Relaxed structures from a DFT study of Cr on Si's site at the C core of the 90° Shockley partial in SiC (F-43m)

They can include metastable forms and reference structures, such as a clean host or a free molecule. Learned potentials proposed many of the starting structures, and made any amorphous part.

The defect in the perfect supercell (C288CrSi287, charge +2), relaxed in r2SCAN:
576
Lattice="16.0065 -15.0911 0 16.0065 15.0911 0 0 0 12.3218" pbc="T T T"
C 16.008 -13.205 0
Si 17.787 -12.576 0
C 12.45 -10.692 0
C 17.787 -10.689 0
Si 14.229 -10.061 0
Si 19.563 -10.063 0.001
C 8.893 -8.177 0
C 14.229 -8.176 0
C 19.567 -8.174 -0.001
Si 21.339 -7.55 0.004
Si 10.672 -7.547 0
Si 16.006 -7.546 0
C 10.671 -5.661 0
C 16.008 -5.66 0
Si 7.115 -5.033 0
Si 12.449 -5.032 0
Si 17.782 -5.03 -0.001
Si 23.106 -5.012 0.038
C 7.114 -3.146 0
C 12.45 -3.146 0
C 17.785 -3.144 0
C 23.115 -3.141 0.002
C 28.46 -3.141 0.003
Si 3.562 -2.516 0
Si 8.893 -2.519 0
Si 14.226 -2.517 0
Si 19.556 -2.512 0.001
Si 24.876 -2.509 0.038
C 3.558 -0.63 0
C 8.893 -0.631 0
C 14.227 -0.629 0
C 19.562 -0.629 0
C 30.236 -0.628 0
Si 0.007 0.003 0
Si 5.337 -0.004 0
Si 10.671 -0.006 0
Si 16.004 -0.001 0
Si 21.336 0.004 0.001
Si 26.681 0.003 0.004
C 5.336 1.885 0
C 10.671 1.884 0
C 16.006 1.886 0
C 21.341 1.886 0
C 26.678 1.882 -0.001
Si 7.113 2.506 0
Si 12.45 2.507 0.001
Si 17.784 2.515 0
Si 23.119 2.516 -0.001
Si 28.458 2.516 0.001
C 7.113 4.399 0
C 12.45 4.4 0.001
C 17.784 4.401 0
C 23.121 4.399 0
Si 8.89 5.009 0.002
Si 14.231 5.025 0
Si 19.564 5.03 0
Si 24.899 5.03 0
C 8.89 6.911 0.003
C 14.227 6.916 0
C 19.563 6.916 0
Si 16.012 7.543 0
Si 21.343 7.544 0
C 16.007 9.431 0.001
C 21.342 9.43 0
Si 17.792 10.061 0.001
C 17.786 11.947 0
Si 14.247 12.585 0.002
Si 15.12 -12.575 1.541
C 15.118 -10.69 1.54
C 20.453 -10.691 1.54
Si 11.561 -10.061 1.54
Si 16.896 -10.061 1.54
C 11.561 -8.176 1.54
C 16.898 -8.175 1.54
C 22.232 -8.176 1.541
Si 8.004 -7.547 1.54
Si 13.339 -7.546 1.54
Si 18.672 -7.548 1.541
C 8.003 -5.662 1.54
C 13.34 -5.661 1.54
C 18.677 -5.66 1.538
C 24.007 -5.662 1.545
Si 9.782 -5.033 1.54
Si 15.116 -5.031 1.54
Si 20.447 -5.027 1.546
C 4.447 -3.146 1.54
C 9.782 -3.146 1.54
C 15.117 -3.145 1.54
C 20.451 -3.144 1.54
C 25.789 -3.141 1.545
Si 6.227 -2.518 1.54
Si 11.56 -2.518 1.54
Si 16.892 -2.515 1.54
Si 27.573 -2.506 1.548
C 0.89 -0.629 1.54
C 6.225 -0.631 1.54
C 11.56 -0.63 1.54
C 16.895 -0.629 1.54
C 22.23 -0.628 1.54
C 27.568 -0.629 1.541
Si 2.671 -0.001 1.54
Si 8.004 -0.005 1.54
Si 13.338 -0.003 1.54
Si 18.67 0.002 1.54
Si 24.004 0.003 1.546
Si 29.35 0.005 1.542
C 2.668 1.886 1.54
C 8.003 1.885 1.54
C 13.338 1.886 1.541
C 18.673 1.886 1.54
C 24.011 1.883 1.538
C 29.346 1.886 1.54
Si 4.446 2.512 1.541
Si 9.781 2.506 1.541
Si 15.117 2.513 1.541
Si 20.451 2.517 1.54
Si 25.789 2.517 1.541
C 9.781 4.4 1.541
C 15.116 4.402 1.541
C 20.452 4.401 1.54
C 25.789 4.399 1.54
Si 6.222 5.023 1.542
Si 11.559 5.019 1.539
Si 16.897 5.029 1.54
Si 22.231 5.03 1.54
C 11.557 6.924 1.537
C 16.894 6.916 1.541
C 22.231 6.915 1.54
Si 7.996 7.536 1.548
Si 13.344 7.541 1.539
Si 18.677 7.544 1.54
C 13.33 9.431 1.537
C 18.674 9.431 1.541
Si 15.126 10.064 1.539
Si 20.455 10.059 1.541
C 15.118 11.947 1.541
Si 16.903 12.578 1.541
Si 25.761 -5.012 1.57
Si 22.217 -2.506 1.551
C 16.007 -13.205 3.08
Si 17.786 -12.577 3.081
C 12.45 -10.691 3.08
C 17.785 -10.69 3.08
Si 14.229 -10.06 3.08
Si 19.562 -10.064 3.081
C 8.893 -8.177 3.08
C 14.229 -8.175 3.08
C 19.564 -8.176 3.08
Si 10.672 -7.547 3.08
Si 16.006 -7.546 3.08
Si 21.337 -7.55 3.083
C 10.672 -5.661 3.08
C 16.008 -5.66 3.08
C 21.341 -5.66 3.081
Si 7.115 -5.033 3.081
Si 12.45 -5.032 3.08
Si 17.782 -5.03 3.08
Si 23.108 -5.027 3.091
C 7.114 -3.146 3.08
C 12.45 -3.145 3.08
C 17.784 -3.145 3.08
C 23.119 -3.143 3.081
C 28.456 -3.143 3.08
Si 3.56 -2.516 3.081
Si 8.893 -2.519 3.08
Si 14.226 -2.517 3.08
Si 19.556 -2.512 3.082
Si 24.891 -2.505 3.091
C 3.557 -0.63 3.08
C 8.893 -0.631 3.08
C 14.227 -0.629 3.081
C 19.562 -0.629 3.08
C 24.899 -0.628 3.081
C 30.235 -0.629 3.08
Si 0.004 0.002 3.081
Si 5.337 -0.003 3.081
Si 10.671 -0.005 3.081
Si 16.004 0 3.081
Si 21.336 0.005 3.082
Si 26.679 0.006 3.083
C 5.335 1.885 3.08
C 10.671 1.885 3.081
C 16.006 1.887 3.081
C 21.342 1.886 3.08
C 26.678 1.886 3.08
Si 7.113 2.509 3.081
Si 12.448 2.512 3.08
Si 17.784 2.515 3.081
Si 23.119 2.517 3.08
Si 28.458 2.518 3.081
C 7.114 4.4 3.08
C 12.447 4.405 3.08
C 17.784 4.402 3.081
C 23.121 4.399 3.08
Si 8.889 5.022 3.082
Si 14.229 5.028 3.08
Si 19.564 5.03 3.08
Si 24.9 5.03 3.08
C 8.891 6.916 3.08
C 14.224 6.919 3.08
C 19.562 6.916 3.081
Si 10.666 7.54 3.083
Si 16.008 7.544 3.08
Si 21.343 7.544 3.081
C 10.671 9.431 3.076
C 16.001 9.431 3.08
C 21.341 9.43 3.081
Si 12.452 10.066 3.083
Si 17.788 10.061 3.08
C 17.785 11.946 3.081
Si 14.234 12.58 3.082
Si 15.119 -12.575 4.621
C 15.118 -10.69 4.621
C 20.453 -10.691 4.621
Si 11.561 -10.06 4.621
Si 16.895 -10.062 4.621
C 11.561 -8.176 4.621
C 16.896 -8.175 4.621
C 22.231 -8.176 4.621
Si 8.004 -7.547 4.621
Si 13.339 -7.546 4.621
Si 18.671 -7.548 4.621
C 8.004 -5.662 4.621
C 13.34 -5.661 4.621
C 18.674 -5.66 4.621
C 24.009 -5.661 4.621
Si 9.783 -5.033 4.621
Si 15.116 -5.031 4.621
Si 20.444 -5.029 4.621
Si 25.779 -5.024 4.621
C 4.446 -3.146 4.621
C 9.782 -3.146 4.621
C 15.117 -3.145 4.621
C 20.451 -3.144 4.621
C 25.789 -3.144 4.621
Si 6.226 -2.518 4.621
Si 11.56 -2.518 4.621
Si 16.892 -2.515 4.621
Si 22.222 -2.509 4.621
Si 27.57 -2.509 4.621
C 0.89 -0.63 4.621
C 6.225 -0.631 4.621
C 11.56 -0.63 4.621
C 16.895 -0.629 4.621
C 22.23 -0.628 4.621
C 27.567 -0.629 4.621
Si 2.67 -0.001 4.621
Si 8.003 -0.005 4.621
Si 13.337 -0.002 4.621
Si 18.67 0.002 4.621
Si 24.005 0.006 4.621
Si 29.349 0.004 4.621
C 2.668 1.885 4.621
C 8.003 1.885 4.621
C 13.337 1.889 4.621
C 18.674 1.886 4.621
C 24.01 1.886 4.621
C 29.346 1.886 4.621
Si 4.446 2.512 4.621
Si 9.78 2.509 4.621
Si 15.116 2.514 4.621
Si 20.451 2.517 4.621
Si 25.789 2.518 4.621
C 9.781 4.401 4.621
C 15.115 4.403 4.621
C 20.453 4.401 4.621
C 25.789 4.4 4.621
Si 6.222 5.025 4.621
Si 11.558 5.027 4.621
Si 16.896 5.029 4.621
Si 22.232 5.03 4.621
C 11.557 6.92 4.621
C 16.893 6.917 4.621
C 22.232 6.914 4.621
Si 7.997 7.54 4.621
Si 13.339 7.545 4.621
Si 18.675 7.545 4.621
C 13.334 9.433 4.621
C 18.671 9.431 4.621
Si 15.119 10.063 4.621
Si 20.454 10.059 4.621
C 15.117 11.947 4.621
Si 16.9 12.577 4.621
Si 23.108 -5.027 6.15
Si 24.891 -2.505 6.15
C 16.007 -13.205 6.161
Si 17.786 -12.577 6.16
C 12.45 -10.691 6.161
C 17.785 -10.69 6.161
Si 14.229 -10.06 6.161
Si 19.562 -10.064 6.16
C 8.893 -8.177 6.161
C 14.229 -8.175 6.161
C 19.564 -8.176 6.161
Si 10.672 -7.547 6.161
Si 16.006 -7.546 6.161
Si 21.337 -7.55 6.159
C 10.672 -5.661 6.161
C 16.008 -5.66 6.162
C 21.341 -5.66 6.16
Si 7.115 -5.033 6.161
Si 12.45 -5.032 6.161
Si 17.782 -5.03 6.161
C 7.114 -3.146 6.161
C 12.45 -3.145 6.161
C 17.784 -3.145 6.161
C 23.119 -3.143 6.16
C 28.456 -3.143 6.161
Si 3.56 -2.516 6.161
Si 8.893 -2.519 6.161
Si 14.226 -2.517 6.161
Si 19.556 -2.512 6.159
C 3.557 -0.63 6.161
C 8.893 -0.631 6.161
C 14.227 -0.629 6.16
C 19.562 -0.629 6.161
C 24.899 -0.628 6.16
C 30.235 -0.629 6.161
Si 0.004 0.002 6.16
Si 5.337 -0.003 6.161
Si 10.671 -0.005 6.161
Si 16.004 0 6.161
Si 21.336 0.005 6.159
Si 26.679 0.006 6.159
C 5.335 1.885 6.161
C 10.671 1.885 6.16
C 16.006 1.887 6.16
C 21.342 1.886 6.161
C 26.678 1.886 6.161
Si 7.113 2.509 6.16
Si 12.448 2.511 6.161
Si 17.784 2.515 6.161
Si 23.119 2.517 6.161
Si 28.458 2.518 6.16
C 7.114 4.4 6.161
C 12.447 4.405 6.161
C 17.784 4.402 6.16
C 23.121 4.399 6.162
Si 8.889 5.022 6.159
Si 14.229 5.028 6.161
Si 19.564 5.03 6.161
Si 24.9 5.03 6.161
C 8.891 6.916 6.161
C 14.224 6.919 6.162
C 19.562 6.916 6.16
Si 10.666 7.54 6.158
Si 16.008 7.544 6.161
Si 21.343 7.544 6.161
C 10.671 9.431 6.166
C 16.001 9.431 6.161
C 21.341 9.43 6.16
Si 12.452 10.066 6.158
Si 17.788 10.061 6.161
C 17.785 11.946 6.16
Si 14.234 12.58 6.159
Si 15.12 -12.575 7.7
C 15.118 -10.69 7.701
C 20.453 -10.691 7.701
Si 11.561 -10.061 7.701
Si 16.896 -10.061 7.701
C 11.561 -8.176 7.701
C 16.898 -8.175 7.702
C 22.232 -8.176 7.701
Si 8.004 -7.547 7.701
Si 13.339 -7.546 7.701
Si 18.672 -7.548 7.701
C 8.003 -5.662 7.701
C 13.34 -5.661 7.701
C 18.677 -5.66 7.703
C 24.007 -5.662 7.696
Si 9.782 -5.033 7.701
Si 15.116 -5.031 7.701
Si 20.447 -5.027 7.695
Si 25.761 -5.012 7.672
C 4.447 -3.146 7.701
C 9.782 -3.146 7.701
C 15.117 -3.145 7.701
C 20.451 -3.144 7.701
C 25.789 -3.141 7.696
Si 6.227 -2.518 7.701
Si 11.56 -2.518 7.701
Si 16.892 -2.515 7.701
Si 22.217 -2.506 7.69
Si 27.573 -2.506 7.693
C 0.89 -0.629 7.701
C 6.225 -0.631 7.701
C 11.56 -0.63 7.701
C 16.895 -0.629 7.701
C 22.23 -0.628 7.701
C 27.568 -0.629 7.701
Si 2.671 -0.001 7.701
Si 8.004 -0.005 7.701
Si 13.338 -0.003 7.701
Si 18.67 0.002 7.701
Si 24.004 0.003 7.695
Si 29.35 0.005 7.699
C 2.668 1.886 7.701
C 8.003 1.884 7.701
C 13.338 1.886 7.7
C 18.673 1.886 7.701
C 24.011 1.883 7.703
C 29.346 1.886 7.701
Si 4.446 2.512 7.7
Si 9.781 2.506 7.7
Si 15.117 2.513 7.701
Si 20.451 2.517 7.701
Si 25.789 2.517 7.701
C 9.781 4.4 7.7
C 15.116 4.402 7.701
C 20.452 4.401 7.701
C 25.789 4.399 7.702
Si 6.222 5.023 7.699
Si 11.559 5.019 7.702
Si 16.897 5.029 7.701
Si 22.231 5.03 7.701
C 11.557 6.924 7.704
C 16.894 6.916 7.701
C 22.231 6.915 7.701
Si 7.996 7.535 7.693
Si 13.344 7.541 7.702
Si 18.677 7.544 7.701
C 13.33 9.431 7.704
C 18.674 9.431 7.7
Si 15.127 10.064 7.702
Si 20.456 10.059 7.701
C 15.118 11.947 7.7
Si 16.903 12.578 7.7
C 16.008 -13.205 9.241
Si 17.787 -12.576 9.241
C 12.45 -10.692 9.242
C 17.787 -10.69 9.241
Si 14.229 -10.061 9.241
Si 19.563 -10.063 9.24
C 8.893 -8.177 9.241
C 14.229 -8.176 9.242
C 19.567 -8.174 9.242
Si 21.339 -7.551 9.237
Si 10.672 -7.547 9.241
Si 16.006 -7.546 9.241
C 10.671 -5.661 9.241
C 16.008 -5.66 9.242
C 21.349 -5.66 9.246
Si 7.115 -5.033 9.241
Si 12.449 -5.032 9.241
Si 17.782 -5.03 9.242
Si 23.106 -5.012 9.204
C 7.114 -3.146 9.241
C 12.45 -3.146 9.241
C 17.785 -3.144 9.242
C 23.116 -3.141 9.24
C 28.46 -3.141 9.238
Si 3.562 -2.516 9.241
Si 8.893 -2.519 9.241
Si 14.226 -2.517 9.241
Si 19.556 -2.512 9.241
Si 24.876 -2.509 9.204
C 3.558 -0.63 9.241
C 8.893 -0.631 9.241
C 14.227 -0.629 9.241
C 19.562 -0.629 9.241
C 24.902 -0.637 9.246
C 30.236 -0.628 9.241
Si 0.007 0.003 9.241
Si 5.337 -0.004 9.241
Si 10.671 -0.006 9.241
Si 16.004 -0.001 9.241
Si 21.336 0.004 9.241
Si 26.681 0.003 9.237
C 5.336 1.885 9.241
C 10.671 1.884 9.241
C 16.006 1.886 9.241
C 21.341 1.886 9.242
C 26.678 1.882 9.242
Si 7.113 2.506 9.241
Si 12.45 2.507 9.241
Si 17.784 2.515 9.241
Si 23.119 2.516 9.242
Si 28.458 2.516 9.24
C 7.113 4.399 9.241
C 12.449 4.4 9.241
C 17.784 4.401 9.241
C 23.121 4.399 9.242
Si 8.89 5.009 9.239
Si 14.231 5.025 9.241
Si 19.564 5.03 9.241
Si 24.899 5.03 9.241
C 8.89 6.911 9.238
C 14.227 6.916 9.241
C 19.563 6.916 9.241
Si 10.666 7.5 9.249
Si 16.012 7.543 9.241
Si 21.343 7.544 9.241
C 16.007 9.431 9.241
C 21.342 9.43 9.241
Si 12.49 10.08 9.249
Si 17.792 10.061 9.241
C 17.786 11.947 9.241
Si 14.247 12.584 9.239
C 10.658 9.44 9.26
Si 15.12 -12.576 10.781
C 15.118 -10.691 10.781
C 20.455 -10.687 10.781
Si 11.561 -10.061 10.781
Si 16.896 -10.062 10.781
C 11.561 -8.177 10.781
C 16.898 -8.175 10.781
C 22.236 -8.168 10.781
Si 8.004 -7.547 10.781
Si 13.339 -7.547 10.781
Si 18.673 -7.547 10.781
C 8.003 -5.662 10.781
C 13.339 -5.661 10.781
C 18.678 -5.66 10.782
C 24.034 -5.651 10.781
Si 9.782 -5.033 10.781
Si 15.116 -5.031 10.781
Si 20.447 -5.026 10.781
Cr 25.788 -5.031 10.781
C 25.788 -3.171 10.782
C 4.447 -3.146 10.781
C 9.782 -3.146 10.781
C 15.117 -3.145 10.781
C 20.452 -3.144 10.781
Si 6.227 -2.518 10.781
Si 11.56 -2.519 10.781
Si 16.892 -2.515 10.781
Si 22.218 -2.506 10.781
Si 27.613 -2.509 10.781
C 0.891 -0.628 10.781
C 6.225 -0.631 10.781
C 11.56 -0.631 10.781
C 16.895 -0.629 10.781
C 22.23 -0.63 10.781
C 27.562 -0.637 10.781
Si 2.672 0 10.781
Si 8.004 -0.006 10.781
Si 13.338 -0.004 10.781
Si 18.67 0.002 10.782
Si 24.003 0.003 10.782
Si 29.355 0.003 10.781
C 2.669 1.887 10.781
C 8.003 1.884 10.781
C 13.338 1.886 10.782
C 18.673 1.886 10.781
C 24.011 1.882 10.781
C 29.344 1.883 10.781
Si 4.448 2.512 10.781
Si 9.781 2.504 10.781
Si 15.117 2.512 10.781
Si 20.45 2.517 10.781
Si 25.788 2.516 10.781
C 9.781 4.398 10.781
C 15.117 4.401 10.781
C 20.452 4.401 10.781
C 25.789 4.398 10.781
Si 6.225 5.019 10.781
Si 11.563 5.01 10.781
Si 16.898 5.028 10.781
Si 22.231 5.03 10.781
C 11.563 6.912 10.782
C 16.895 6.916 10.782
C 22.231 6.915 10.781
Si 8.011 7.5 10.781
Si 13.35 7.537 10.782
Si 18.677 7.544 10.781
C 13.344 9.43 10.782
C 18.674 9.431 10.781
Si 15.137 10.064 10.781
Si 20.456 10.059 10.781
C 15.12 11.948 10.782
Si 16.906 12.579 10.781
C 21.349 -5.66 12.317
C 24.902 -0.637 12.317
Si 10.666 7.5 12.314
C 10.659 9.44 12.304
Si 12.49 10.08 12.314
